## La4InCl5 (P-1), neutral interstitial Cl, 30-site supercell
r2SCAN+SOC results
near-Fermi-level density of states (DOS, window half-width ≈ 0.4 eV): 0.443 states/eV per atom